Calculated properties

rev-vdW-DF2 gives the band of the bend of OH bonded to Si (the highest in wavenumber of 3 such; one mode per cell) at the reacting site before the step O-H* + SiMe3(OEt) → O-SiMe2(OEt)* + CH4 on amorphous SiO2 with 4.1 OH per nm² (1.5 nm² cell) (remark: not checked against measurements; one small patch, and a learned potential made the glass) an IR intensity per cell from the dynamic dipole normal to the surface of 22 km/mol.